[DFT (r2SCAN)] Zr2Ti2GaC3 [P63/mmc]: average net Bader charge per Zr atom = 1.92 e, average net Bader charge per Ti atom = 1.58 e, average net Bader charge per Ga atom = -0.94 e, average net Bader charge per C atom = -2.02 e
[r2SCAN+U shifted to the HSE06 gap] rhombohedral Mg₃Ni₃PtO₈ [#166]: n⊥c (λ = 589 nm) = 2.06, nc(589 nm) = 2.04
[r2SCAN+rVV10] orthorhombic Sr₃Pd [#63]: average net Bader charge per Sr atom = 0.80 e, average net Bader charge per Pd atom = -2.40 e
[hybrid DFT (HSE06)] monoclinic HgPu(PO₄)₂ [#12]: calculated smallest direct gap = 3.12 eV